{"formula": "tetragonal Hf2NbTe2", "sg": "I4/mmm", "case": "sheet, 3 layers", "xc": "SCAN+rVV10", "E_vac − EF [eV]": 4.02}
{"formula": "B20 PtAl", "sg": "P213", "case": "Ga substituting for Pt, 1 in 16", "xc": "r2SCAN", "electronic density of states near the Fermi level (within about 0.4 eV) [states/eV per atom]": 0.190}
{"formula": "Ir5RhPt2Al8", "sg": "Fmmm", "xc": "HSE06", "electronic density of states near the Fermi level (within about 0.4 eV) [states/eV per atom]": 0.191, "Rh3PtAl4–Ir3PtAl4 mixing energy (Pmmm endmembers as reference) [meV atom⁻¹]": 0.681}
{"formula": "orthorhombic CsLiFeS2", "sg": "Cmme", "case": "Br_S, 1 in 12", "xc": "r2SCAN", "a [Å]": 5.769, "unit-cell parameter b [Å]": 14.06, "unit-cell parameter c [Å]": 5.894, "average bond length at the dopant site (4 nearest neighbors) [Å]": 2.744, "relative variation of the volume per atom [%]": 2.300}
{"formula": "tetragonal ZrTa3Nb4", "sg": "P4/mmm", "xc": "BEEF-vdW", "electronic density of states near the Fermi level (within about 0.4 eV) [states/eV per atom]": 1.511}
{"formula": "InAlAsSb", "sg": "R3m", "case": "Zn substituting for In (next to 1 As and 3 Sb), 1 in 8", "xc": "r2SCAN", "a [Å]": 4.292, "unit-cell parameter c [Å]": 42.71, "average bond length at the dopant site (4 nearest neighbors) [Å]": 2.559, "relative variation of the volume per atom [%]": -1.861}
{"formula": "MgTiCuIn", "case": "(110) film, about 11 Å thick", "xc": "PBEsol", "E_vac − EF [eV]": 4.06}
{"formula": "NbV2", "sg": "P63/mmc", "case": "(10-10) surface, 13.1 Å film", "xc": "HSE12s", "remark": "doubtful: it includes the strain energy of another functional's geometry", "γ_surf [J/m^2]": 2.84}